Computed values

[rev-vdW-DF2] Ta(CH3)3Cl2 adsorbed on the Si-terminated TaSi2(10-12) surface pre-covered by 7.9 Cl nm⁻², in-plane cell area 1.53 nm² (remark: the surface itself rearranges; the layer rearranges into a lower form than its reference; may include a further rebuilding of the surface): net QTAIM charge on the adsorbate = 0.01 e, adsorption-induced work function change = -0.09 eV, highest harmonic wavenumber of the adsorbate = 3033 cm⁻¹
[rev-vdW-DF2] atomic Si adsorbed on Ni-terminated δ-Ni2Si(100) (axes b < a < c) precovered with 15.3 Si per nm², in-plane cell area 1.05 nm²: net QTAIM charge on the adsorbate = 0.09 e, adsorption-induced work function change = -0.17 eV, highest harmonic wavenumber of the adsorbate = 294 cm⁻¹
[rev-vdW-DF2] hydrogen adatom on boron-precovered rhodium (211) (10.3 × 10¹⁴ B atoms/cm²), in-plane cell area 1.07 nm²: net QTAIM charge on the adsorbate = -0.20 e, adsorption-induced work function change = 0.01 eV, highest harmonic wavenumber of the adsorbate = 1122 cm⁻¹
[rev-vdW-DF2] CH3CH(CH3)OH adsorbed on Ru(0001) precovered with 1.3 dmpd per nm², 1.59 nm² cell, dmpd: 2,4-dimethylpentadienyl: net QTAIM charge on the adsorbate = -0.04 e, adsorption-induced work function change = -0.28 eV, highest harmonic wavenumber of the adsorbate = 3324 cm⁻¹